With r2SCAN+rVV10 on rescaled r2SCAN geometries, we obtain for F diffusing interstitially in ditantalum carbide [P$\bar{3}$m1] (remark: not checked against measurements) an energy barrier to diffusion parallel to the (001) plane uncorrected for zero-point vibrations of 1.81 eV and an energy barrier to diffusion parallel to the (001) plane with zero-point vibrational energy from r2SCAN of 1.78 eV.
With r2SCAN+rVV10 on rescaled r2SCAN geometries, we obtain for Ar diffusing interstitially in TiAlN$_{2}$ (titanium aluminum nitride) [I4$_{1}$/amd] (at rest Ar takes a site of N and pushes that atom out) (remark: not checked against measurements; the small cell strains the interstitial, raising its energy; the small cell strains the saddle, raising its energy; by separate channels that join only at a higher energy) an energy barrier to diffusion parallel to the (001) plane uncorrected for zero-point vibrations of 2.42 eV and an energy barrier to diffusion parallel to the (001) plane with zero-point vibrational energy from r2SCAN of 2.41 eV.